Calculated properties

r2SCAN run on monoclinic InGaZnO₄ (P2/m), Nᵢ, C1-symmetry configuration with q = +3, row-wise Ga–Zn order (remark: further local modes may be missing) finished: interatomic distance d_N–O from the defect N, averaged over 2 adjacent O atoms = 1.265 Å, net integrated spin magnetization = 0 μ_B